Simulation summary

Q: What does ωB97X-D3(BJ) give for the gas-phase silylation MoHCp(CO)3 + Si2H6 → Mo(SiH3)Cp(CO)3 + SiH4?
A: The first reactant's reacting Mo–H bond length is 1.70 angstrom, the MBO of the reacting Mo–H bond in reactant 1 is 0.72, the Hirshfeld charge of Mo in the first reactant is 0.30 e, the length of the reacting Si–Si bond in the second reactant is 2.33 angstrom, the Mayer bond index of the reacting Si–Si bond of the second reactant is 0.95 and the partial atomic charge (Hirshfeld) on the reacting silicon of the second reactant is 0.2 e.

Task: estimate the ωB97X-D3(BJ) result for the reactant complex of the gas-phase reaction MoH2Cp2 + Si(OH)3(Si(OH)3) → MoH(Si(OH)3)Cp2 + SiH(OH)3 (singlet; second reactant: a molecular model of an oxygen vacancy, which is an Si-Si bond; surface modeled: silica).
Answer: r(Mo–H) of the scissile bond 1.66 angstrom, Mo-H Mayer bond order (bond broken by the reaction) 0.80, length of the Si-Si bond cleaved in the reaction 2.33 angstrom, Mayer bond index of the scissile Si–Si bond 0.87, separation of the molybdenum and silicon atoms between which the reaction forms a bond 4.43 angstrom and molybdenum-silicon bond order from Mayer analysis for the bond that the reaction forms 0.00